Calculated properties

formula  system  functional  remark  result
hydrolytic cleavage of the silicon–oxygen bond of the SiO2 model compound SiF3-OSiH3 by H2O in an aqueous medium  associative pathway in pure water, 6 extra explicit H2O  ωB97M-V/C-PCM//B3LYP-D4  this method missed its lab check; no saddle was found, so a constrained structure stands in for it  Gibbs free energy change at 25 °C from the separated reactants to transition state 1 (Si-O bond-forming step) 30.9 kJ/mol; TS3 free energy relative to infinitely separated reactants (Si–O scission with 2 H transfers, T = 25 °C) 33.6 kJ/mol
the aqueous cleavage of the Ge-H bond of GeH2(SiH3)-H (a cluster model of SiGe) by NH2O⁻  3 further explicit waters, etchant at 1 mol/L, associative path  ωB97M-V/C-PCM//B3LYP-D4  this method missed its lab check; in ωB97M-V/SMD it lies below a neighboring minimum, so is no barrier from that side  Gibbs free energy change at 25 °C from the separated reactants to transition state 1 (Ge-O bond-forming step) 88.1 kJ/mol
aqueous Sn(OH)3-OSn(OH)3 + F⁻ reaction (Sn–O cleavage, SnO2 cluster model)  plus 4 explicit H2O, etchant conc. 1 M, route beginning with attachment of the incoming group to the metal  PBE0-D3(BJ)/SMD//B3LYP-D4  this method missed its lab check; includes the metal's uptake of water; the metal may hold too few waters; forms with a further bridge, which can be much lower, were left out  Gibbs free energy change at 25 °C from the separated reactants to transition state 1 (Sn-F bond-forming step) -52.8 kJ/mol; Gibbs free energy change from the separated reactants to the bond-intact intermediate bearing a new non-water ligand on the metal center at 25 °C -114.1 kJ/mol; free energy of the second transition state (Sn–O bond breaking) relative to the isolated reactants at 25 °C -64.2 kJ/mol; Gibbs free energy of the product complex relative to the separated reactants at 25 °C -90.7 kJ/mol
the aqueous cleavage of the Si-Br bond of Si(SiH3)3-Br (a cluster model of silicon after a halogen's etch) by HF2⁻  no further explicit waters, etchant at 1 mol/L, associative path  r2SCAN-D4/SMD//B3LYP-D4  this method missed its lab check; no saddle was found, so a constrained structure stands in for it; with so few waters the separated reactants lie too high, so the etchant seems too reactive  G(TS1) − G(separated reactants) for Si–F bond formation with H transfer at 25 °C 21.4 kJ/mol; free energy of the second transition state (Si–Br bond breaking) relative to the isolated reactants at 25 °C -22.7 kJ/mol
the aqueous cleavage of the Si-N bond of Si(NH2)3-NHSiF3 (a cluster model of silicon nitride) by HF with H3O⁺  3 further explicit waters, etchant at 1 mol/L, its parts already together, associative path  r2SCAN-D4/SMD//B3LYP-D4  this method missed its lab check; no saddle was found, so a constrained structure stands in for it  relative Gibbs free energy of TS1 (Si-F bond forming and 2 H transfers, 25 °C, separated reactants set to zero) -17.9 kJ/mol
scission of the In-O bond of In(OH)2(H2O)-OSn(OH)3 by HCl in aqueous medium, with In(OH)2(H2O)-OSn(OH)3 a cluster model of an oxide of In, Ga, Zn or Sn such as IGZO or ITO  with 3 extra waters treated explicitly, 1 mol L⁻¹ preassembled etchant, metal first coordinates the incoming group  ωB97M-V/SMD//B3LYP-D4  this method missed its lab check; includes the metal's uptake of water; the metal may hold too few waters; forms with a further bridge, which can be much lower, were left out  Gibbs free energy change at 25 °C from the separated reactants to transition state 1 (In-Cl bond-forming step) -108.2 kJ/mol; Gibbs free energy of the product complex relative to the separated reactants at 25 °C -128.8 kJ/mol
the aqueous oxidation of the Ge-Si bond of Ge(OSiH3)2(SiH3)-SiH3 (a cluster model of SiGe under its native oxide) by H2O2  3 further explicit waters, etchant at 1 mol/L, multistep oxidation  ωB97M-V/C-PCM//B3LYP-D4  this method missed its lab check; in ωB97M-V/SMD it lies below a neighboring minimum, so is no barrier from that side  relative Gibbs free energy of TS1 (Si-O bond forming and 2 H transfers, 25 °C, separated reactants set to zero) 77.9 kJ/mol
aqueous cleavage of the Si-O bond of Si(SiH3)3-OH (a cluster model of silicon) by acid hydrolysis with H3O⁺  3 extra explicit H2O, [etchant] = 1 M, associative pathway  ωB97M-V/SMD//B3LYP-D4  this method missed its lab check; no saddle was found, so a constrained structure stands in for it; in ωB97M-V/SMD it lies below a neighboring minimum, so is no barrier from that side; probably too high, as the hydronium must stay beside the bond  Gibbs free energy change at 25 °C from the separated reactants to transition state 1 (Si-O bond-forming step) 68.7 kJ/mol